Calculated properties

DFT-PBEsol run on rhombohedral Na2NbBiO6 (R3, No. 146) (remark: doubtful) finished: mean electron mass = 0.59 m_e
DFT-PBEsol run on orthorhombic ordered Hf0.75Zr0.25O2 (Pmm2, No. 25), (001)-plane biaxial strain: +1.6%, cell clamped out of plane finished: calculated smallest direct gap = 4.161 eV